When the reaction O-Ta(NtBu)(NEtMe)2* + H2O → O-Ta(NtBu)(NEtMe)(OH)* + HNEtMe (co-reactant's ligand exchange; following O-H* + Ta(NtBu)(NEtMe)3 → O-Ta(NtBu)(NEtMe)2* + HNEtMe; the grafted Ta is bonded to one O of the surface) on (101) surface of α-cristobalite SiO₂ with 4.9 Q³ silanols per nm² (periodic cell with a 1.63 nm² cross section) is calculated with r2SCAN+rVV10 (remark: the reference surface relaxed to a lower form), the length of the new tantalum–oxygen bond in the reaction product is 1.95 Å and the length of the new hydrogen–oxygen bond in the reaction product is 0.98 Å.